- RbAlAs2 (space group Fmmm): r2SCAN+rVV10 V/N 28.7 Å3/atom
- tetragonal Cs2OsWO8 (space group I-42m): DFT (r2SCAN) (remark: without LO-TO splitting) highest-frequency Γ mode without LO–TO splitting 1007 cm^-1
- monoclinic BiTaO4 (bismuth tantalate) (space group C2/c), temperature: 300: Boltzmann equation in PET-OMAD (on a structure that the potential relaxed and DFT didn't) κ-weighted median phonon MFP (MLIP, BTE, 300 K) 7.5 nm
- KH3ClF3 (space group R3), gap: G0W0: the Bethe-Salpeter equation (on r2SCAN's bands, from G0W0's gap) calculated first bright exciton energy (based on the G0W0 gap) 8.06 eV
- monoclinic NbNBr2 (space group P21/m): r2SCAN+rVV10 E_form -1.03 eV atom⁻¹
- orthorhombic Ga2SnO4 (space group Ama2): DFT (r2SCAN) calculated density 5.13 g/cm³, decomposition energy ΔEd (compound minus competing phases) 69 meV per atom, E_coh 4.72 eV atom⁻¹
- orthorhombic Mg4Al4Si3 (space group Immm): DFT (r2SCAN) width of the spectral range with hyperbolic behavior 0.00 eV, C* value in CIELAB colour space 6, L* value 85, colour coordinate a* 3, CIELAB b* -6, lowest of the three principal plasma energies 6.32 eV
- hexagonal YHSe (space group P63/mmc), carriers: holes: PBEsol, with HSE06's band energies acoustic scattering fraction of the p-type resistivity ρac/ρ (nearest 5%) 0.0 %, density of states effective mass m*d of holes from HSE06 bands 0.39 m0